{"formula": "orthorhombic Ba2HgS3", "sg": "Pnma, no. 62", "case": "Sb substitutional on S (site 1 of 3), 1 in 24", "xc": "r2SCAN+rVV10", "calculated maximum gap around the Fermi energy [eV]": 0.637, "calculated occupied-unoccupied gap [eV]": 0.637}
{"formula": "rhombohedral SrCaY4S8", "sg": "R3m, no. 160", "xc": "B1WC", "calculated maximum gap around the Fermi energy [eV]": 3.468, "calculated occupied-unoccupied gap [eV]": 3.468}
{"formula": "Bi3InS6", "sg": "Cmc21", "case": "neutral Bi vacancy (site 1 of 2), 40-atom cell", "xc": "vdW-DF-cx", "calculated maximum gap around the Fermi energy [eV]": 0.577, "calculated occupied-unoccupied gap [eV]": 0.000}
{"formula": "monoclinic HfTi2SiO8", "sg": "P2, no. 3", "case": "Se substitutional on O (next to 1 Si), 1 in 16", "xc": "AK13", "calculated maximum gap around the Fermi energy [eV]": 2.253, "calculated occupied-unoccupied gap [eV]": 2.253}